First-principles data

GaBO3 (space group C2/m); DFT (r2SCAN); magnetization M: 0.00 μB per atom
K4MgP2 (space group R-3m, #166); LAK; magnetization M: 0.00 μB per atom
Ti2VCN2 (space group Immm, #71); DFT (r2SCAN); magnetization M: 0.00 μB per atom
BiNi3O6 (space group Pnma); r2SCAN+U+rVV10 (remark: the magnetic order is undecided); magnetization M: 0.00 μB per atom